DFT results

r2SCAN gives the (401)/[010] symmetric tilt GB of rutile SnO2 (remark: a lower structure may exist) a shortest O-O distance of 2.52 Å, a shortest O···Sn contact of 1.93 Å and a shortest Sn-Sn distance of 3.06 Å.
r2SCAN gives the (-112)-oriented twin boundary within monoclinic ZrO2 (remark: a lower structure may exist; may depend on the cell's size) a shortest O-O distance of 2.45 Å, a shortest O···Zr contact of 1.96 Å and a shortest Zr-Zr distance of 3.28 Å.